HSE06 gives Rb2K2AgAuP2 (Pm, no. 6) (+1.5% biaxial strain in the (010) plane) a longest distance from Ag to its first shell of neighbours of 2.460 Å and a strain normal to the (010) plane of -1.237 %.

r²SCAN predicts that BaLaFeTaO6 (I-4) has a reflectance at 589 nm of 12.44 %, a refractive index at 589 nm of 2.058, an extinction coefficient at 589 nm of 0.221, a refractive index at 193 nm of 2.317 and an extinction coefficient at 193 nm of 1.257.

r2SCAN+rVV10 gives Mn4FeRu3Ni4Ga4 (P-43m, no. 215) (-0.75% uniaxial strain along [111]) a magnetic moment of 1.03 μB per atom.

PBEsol predicts that Mn3Pd5 (P2/m) has a density of states within about 0.4 eV of the Fermi level of 0.544 states/eV per atom and a largest spin moment on one atom of 3.817 μB. Experiment gives Mn3Pd5 (orthorhombic, Cmmm) an ordered moment of 4.2 μB (powder, for Mn, one of two inequivalent Mn sites, neutron diffraction).

r²SCAN predicts that ZnTi2Te4 (C2/m, no. 12) has a formation energy of -0.65 eV per atom.

r²SCAN predicts that Ca3Tl4Al2 (C2/m, no. 12) has a density of states within about 0.2 eV of the Fermi level of 0.373 states/eV per atom.

r2SCAN+D3(BJ) predicts that Mg2AgH5 (Cmcm) has a volume of 10.6 Å³ per atom.

PBEsol predicts that ordered W0.75Mo0.25O3 (I4mm, no. 107) (+2.4% uniaxial strain along [100]) (remark: doubtful: two programs disagree under PBEsol) has a reflectance at 589 nm of 23.40 %, a refractive index at 589 nm of 2.770 and an extinction coefficient at 589 nm of 0.501.